FrOsF$_6$ in R$\bar{3}$m, No. 166 by HSE03 → volume 20.8 Å^3/atom
TiW2 in Fd-3m by optB88-vdW → volume 17.3 Å^3/atom